{"formula": "a free-standing (-111) film of 6 cation layers cut from monoclinic (P21/c) ZrO2", "case": "bare, doped with 1 Nb for Zr and 1 N for O per 44 Å² cell, dopants in the middle layers", "xc": "LDA on r²SCAN+rVV10 geometries", "remark": "not checked against measurements", "E_sol(Nb), monoclinic NbON consumed, monoclinic ZrO2 released [eV per Nb]": 0.599, "abs. change in face-to-face E_vac offset (doped vs. undoped) [eV]": 0.04}
{"formula": "hydrogenated amorphous silicon carbonitride (SiCN:H) with 21% H (modelled as Si46N32C26H28)", "case": "reaction Si-H + H2 → Si-H + H2 of one molecule with one Si-H bond, at one 1.47 Å bond picked for a low transition state, with the attacked Si bonded to 1 H, 2 N and 1 C, and the leaving H to 1 Si, with the molecule beside it, before it reacts", "xc": "r²SCAN+rVV10", "remark": "the glass is a bond-switching model", "internuclear distance r between the attacked silicon and the leaving hydrogen [Å]": 1.47, "separation between the Si under attack and the incoming molecule's attacking H [Å]": 2.43, "interatomic distance between the reacting molecule's attacking H and the migrating H [Å]": 0.74, "interatomic distance from the departing H to the transferring H [Å]": 2.29}
{"formula": "O_i in a-In-Ga-Zn-O (In:Ga:Zn = 3:1:2)", "case": "site hosting a peroxide anion at net defect charge 0, cation–O distances 1.86 Å (Ga) and 2.27 Å (In) for one atom, 2.02 Å (Zn) and 2.32 Å (In) for the other", "xc": "HISS", "remark": "a learned potential made the glass; not checked against measurements, and a related check on crystals missed; a single hole may be bound too weakly; one site in one model", "transition level ε(0/−) measured down from the CBM [eV]": 0.48}
{"formula": "monoclinic Ga2O3", "case": "Rh substituting for Ga, 6-fold O-coordinated Ga site, mean distance 2.00 Å, total magnetic moment 1 μB for q = +1 and 0 μB for q = 0", "xc": "HISS", "remark": "the host also self-traps holes; such values missed their lab check", "spectral width of the emission at T = 0 K (h⁺ capture, initial q = 0) [eV]": 0.53}